Simulation summary

formula	space group	method	atomic volume [Å³/atom]
ordered Mg0.5Cd0.5CoTe2	I-4m2	r²SCAN	23